DFT results

Crystal; Theory; Remark; Chemisorption or physisorption energy (negative if bound) [eV]; Formation energy (gas-phase references: CH4, NH3, H2) [eV]
Rh(111) with adsorbed HN(CH3)2; RPBE//rev-vdW-DF2; the same calculation in rev-vdW-DF2 missed its lab check; -0.42; 1.77